Within DFT (r2SCAN), orthorhombic AuPtRhY [#47] is found to have an electronic density of states near the Fermi level (within about 0.2 eV) of 0.650 states/eV per atom and a mean magnitude of the group velocity on the Fermi surface of 3.920 10⁵ m/s. YZnNiPb2 [I-4m2] was studied in DFT (PBEsol), where its electronic density of states near the Fermi level (within about 0.2 eV) equals 0.299 states/eV per atom. Within hybrid DFT (HSE06), rhombohedral CuIr$_3$ [#166] is found to have an electronic density of states near the Fermi level (within about 0.2 eV) of 0.582 states/eV per atom and a mean magnitude of the group velocity on the Fermi surface of 7.163 10⁵ m/s. Within HISS, MoRu2Zn [Fm-3m] (at 10 GPa) is found to have an electronic density of states near the Fermi level (within about 0.2 eV) of 0.076 states/eV per atom. Within vdW-DF-cx, rhombohedral TiVCN [#166] is found to have an electronic density of states near the Fermi level (within about 0.2 eV) of 0.446 states/eV per atom. Y4O [Pm-3m] (on the lattice of La4O) was studied in OFR2, where its electronic density of states near the Fermi level (within about 0.2 eV) equals 1.597 states/eV per atom. tetragonal NiRuMo$_2$ [#123] was studied in DFT (r2SCAN), where its electronic density of states near the Fermi level (within about 0.2 eV) equals 0.597 states/eV per atom, its mean magnitude of the group velocity on the Fermi surface equals 5.355 10⁵ m/s, its Drude ħω_p (rms average over x, y and z) equals 6.484 eV, its ab-plane unscreened plasma frequency equals 6.448 eV, its c-axis unscreened plasma energy equals 6.554 eV and its bulk resistivity × MFP, directional mean equals 7.391 10⁻¹⁶ Ω m². tetragonal Au$_2$YBa [#123] (constrained to the BaCaAu$_2$ lattice) was studied in DFT (PBEsol) (remark: doubtful), where its electronic density of states near the Fermi level (within about 0.2 eV) equals 0.717 states/eV per atom and its mean magnitude of the group velocity on the Fermi surface equals 5.013 10⁵ m/s. Within BEEF-vdW, HfMoB4 [Immm] is found to have an electronic density of states near the Fermi level (within about 0.2 eV) of 0.272 states/eV per atom. tetragonal Ag$_2$La$_4$O [#139] was studied in DFT (PBEsol), where its electronic density of states near the Fermi level (within about 0.2 eV) equals 0.827 states/eV per atom, its arithmetic mean of the Voigt and Reuss shear moduli equals 19.62 GPa, its VRH Young's modulus equals 53.48 GPa, its elastic tensor component C$_{11}$ equals 102.6 GPa, its elastic tensor component C$_{12}$ equals 37.72 GPa and its elastic tensor component C$_{13}$ equals 51.58 GPa. Within r2SCAN-L, tetragonal Zn$_2$GaZr [#139] is found to have an electronic density of states near the Fermi level (within about 0.2 eV) of 0.577 states/eV per atom and a mean magnitude of the group velocity on the Fermi surface of 5.311 10⁵ m/s. Within DFT (LDA), tetragonal Al$_2$MoTi$_3$ [#123] (constrained to the Ti$_3$MoGa$_2$ lattice) is found to have an electronic density of states near the Fermi level (within about 0.2 eV) of 0.659 states/eV per atom. Within MS-B86bl, TiP-type HfP is found to have an electronic density of states near the Fermi level (within about 0.2 eV) of 0.246 states/eV per atom. MoTi3C2Si2 [Pmm2] was studied in r2SCAN+SOC, where its electronic density of states near the Fermi level (within about 0.2 eV) equals 0.530 states/eV per atom. orthorhombic GaSc$_2$P [#63] was studied in hybrid DFT (HSE06), where its electronic density of states near the Fermi level (within about 0.2 eV) equals 0.365 states/eV per atom. Within hybrid DFT (HSE06), orthorhombic Al$_2$La$_3$ [#71] is found to have an electronic density of states near the Fermi level (within about 0.2 eV) of 0.593 states/eV per atom, an arithmetic mean of the Voigt and Reuss shear moduli of 27.32 GPa, a VRH Young's modulus of 68.35 GPa, an isotropic Poisson ratio (VRH) of 0.251, an isotropic aggregate V$_P$ of 3.930 km s⁻¹ and an aggregate shear-wave velocity V$_S$ of 2.267 km s⁻¹. Within DFT (PBEsol), trigonal Zn$_2$Pt$_2$Ge [#164] is found to have an electronic density of states near the Fermi level (within about 0.2 eV) of 0.354 states/eV per atom, a Drude ħω_p (rms average over x, y and z) of 6.197 eV, an ab-plane unscreened plasma frequency of 6.795 eV, a c-axis unscreened plasma energy of 4.780 eV, a bulk resistivity × MFP, directional mean of 10.75 10⁻¹⁶ Ω m² and a basal-plane ρλ of 9.403 10⁻¹⁶ Ω m². Within r2SCAN+SOC, hexagonal W$_2$N [#194] ((10$\bar{1}$0)-plane biaxial strain: +4.5%, cell clamped out of plane) is found to have an electronic density of states near the Fermi level (within about 0.2 eV) of 0.545 states/eV per atom, an energy relative to the unstrained structure of 117.2 meV per atom and an average in-plane stress (σ$_{xx}$ + σ$_{yy}$)/2 (tensile > 0) of 30.69 GPa. Within rVV10, trigonal WTaSe$_2$Te$_2$ [#156] (+1% (0001) biaxial strain) is found to have an electronic density of states near the Fermi level (within about 0.2 eV) of 0.534 states/eV per atom, an energy relative to the unstrained structure of 2.355 meV per atom and an average in-plane stress (σ$_{xx}$ + σ$_{yy}$)/2 (tensile > 0) of 1.523 GPa. hexagonal InTi$_4$C$_2$Se [#187] was studied in DFT (r2SCAN), where its electronic density of states near the Fermi level (within about 0.2 eV) equals 0.261 states/eV per atom. rhombohedral GaZn$_3$ [#166] was studied in DFT (r2SCAN), where its electronic density of states near the Fermi level (within about 0.2 eV) equals 0.257 states/eV per atom, its mean magnitude of the group velocity on the Fermi surface equals 11.81 10⁵ m/s, its Drude ħω_p (rms average over x, y and z) equals 10.52 eV, its ab-plane unscreened plasma frequency equals 11.39 eV, its c-axis unscreened plasma energy equals 8.518 eV and its bulk resistivity × MFP, directional mean equals 7.047 10⁻¹⁶ Ω m². NiB [Cmcm] (+3% shear strain between [010] and [100]) was studied in DFT (PBEsol), where its electronic density of states near the Fermi level (within about 0.2 eV) equals 0.287 states/eV per atom, its mean magnitude of the group velocity on the Fermi surface equals 4.544 10⁵ m/s, its energy relative to the unstrained structure equals 3.064 meV per atom and its stress in shear equals 4.184 GPa. rhombohedral Pb$_3$BeS$_3$Se [#160] was studied in DFT (PBEsol), where its electronic density of states near the Fermi level (within about 0.2 eV) equals 0.067 states/eV per atom. Within r2SCAN+SOC, orthorhombic CGe [#25] (remark: doubtful) is found to have an electronic density of states near the Fermi level (within about 0.2 eV) of 0.072 states/eV per atom.